Within DFT (r2SCAN), SrPd3Sn2 (P6/mmm) is found to have a Drude plasma frequency of 4.64 eV, an rms electron group velocity at E_F of 6.03 ×10⁵ m/s, a resistivity–mean free path product (ρλ) of 15.7 ×10⁻¹⁶ Ω m², a minimum plasma energy ħω_p of 3.59 eV, a largest principal plasma frequency of 6.23 eV and a ρ_0λ along the best axis of 10.2 ×10⁻¹⁶ Ω m².

Within DFT (r2SCAN), BaCu4Se4 (I4/m) is found to have a Drude plasma frequency of 2.44 eV, an rms electron group velocity at E_F of 2.48 ×10⁵ m/s, a resistivity–mean free path product (ρλ) of 21.7 ×10⁻¹⁶ Ω m², a minimum plasma energy ħω_p of 2.03 eV, a largest principal plasma frequency of 3.10 eV and a ρ_0λ along the best axis of 13.7 ×10⁻¹⁶ Ω m².